Computed values

We ran PBEsol on r2SCAN+rVV10 geometries on a slab model of the orthorhombic Pca21 HfO2 (001) surface (free-standing, 8 cation layers) (26 Å² surface cell, each face with 2 O replaced at 2 F per O, polar along [001], faces identified by polarization as cut) (remark: not checked against measurements; the film left that phase as it relaxed, and what it became depends on the search; rough, as the bare film leaves this phase) and found that its ΔE per O → 2 F exchange vs. the bare slab (HF in, H2O out, negative if favorable) is -2.320 eV.
We ran one-shot HSE06 on r2SCAN+rVV10 orbitals and geometries on a slab model of the orthorhombic Pca21 ZrO2 (001) surface (free-standing, 6 cation layers) (polar axis c, with 1 × (3 O replaced by 2 N) on each face per 27 Å² cell, faces named by its polarization as cut) (remark: not checked against measurements; the film left that phase as it relaxed, and what it became depends on the search; rough, as the bare film leaves this phase) and found that its formation energy from the clean slab per 2 N substituted for 3 O (NH3 consumed, H2O released, negative if exothermic) is 4.888 eV.
We ran r2SCAN+rVV10 on a free-standing wurtzite (P6_3mc) AlN(0001) slab with 3 cation layers ((2×2) cell, OH⁻(ads) on the (+) face, H⁺(ads) on the (−) face, 3 of each per 33 Å²) (remark: not checked against measurements; rough, as the bare film leaves this phase) and found that its energy of reaction of the pristine film with H2O, per charge pair formed on its faces (negative if exothermic) is -2.954 eV.
We ran r2SCAN on r2SCAN+rVV10 geometries on a free-standing (100) film of 2 cation layers cut from polar orthorhombic (Pca21) Hf0.5Zr0.5O2 (polar axis c, Hf and Zr in alternate planes, with 2 H2O taken up on each face per 26 Å² cell) (remark: the same calculation in r2SCAN+rVV10 missed its lab check; rough, as the bare film leaves this phase) and found that its reaction energy per H2O taken up by the bare film (negative if exothermic) is -1.201 eV.
We ran PBEsol on r2SCAN+rVV10 geometries on a free-standing wurtzite (P6_3mc) ZnO(0001) slab with 2 cation layers (2×2 cell, with 1 × (O²⁻ added on the positive face and O²⁻ taken off on the negative face) per 36 Å² cell, faces named by its polarization as cut) (remark: not checked against measurements; the film left that phase as it relaxed, and what it became depends on the search; the phase may yet survive in DFT; rough, as the bare film leaves this phase) and found that its per-pair energy of adding charges to the surfaces of the bare film (negative means energetically favourable) is -0.024 eV.